Simulation summary

Formula & Space group & Case & Method & E_strain [meV atom⁻¹] & Mean in-plane normal stress in the tension-positive convention [GPa] \\
\hline
La2O3 & P-3m1 & +2.4% biaxial strain in the (10-10) plane, other dimensions held & LDA & 14.05 & 6.013 \\
In2Al3As5 & R3m & -4.5% biaxial strain in the (0001) plane, other dimensions held & PET-OMat-S+D3(BJ) (machine-learned potential) & 53.63 & -8.392 \\